Computed values

When Lu on Hf's site next to Ta on Hf's site in monoclinic HfO2 (P21/c) (charge -1, spin 1/2, about C1 symmetry, nucleus: O with 3 Hf at 2.11 to 2.27 Å and 1 Ta at 2.20 Å, 2.2 Å from the atom with the most spin) is calculated with PBEsol on HSE06 geometries (remark: the sign means little, as η is near 1), the C_Q(¹⁷O) is 0.99 MHz.